With transition-state theory on RPBE//r2SCAN+rVV10, we obtain for the etch step (*Si)2(*SiCl)Si• + C2F6(g) → (*Si)2(*SiCl)SiF + CF3(CF2)(g) (the dangling bond taking F from C2F6) on Si(100)-(2×1) slab fully Cl-capped at the dimers, one Cl per dimer atom (1.18 nm² cell) (remark: r2SCAN+rVV10 missed its lab check on barriers; semilocal DFT tends to lower or remove radicals' barriers) a log10 r (r in s⁻¹ per free site) from the gas phase at 1 Torr, 25 °C of -17.3, a log10 r (r in s⁻¹ per free site) from the gas phase at 1 Torr, 250 °C of -8.8 and a log10 r (r in s⁻¹ per free site) from the gas phase at 1 Torr, 600 °C of -4.1.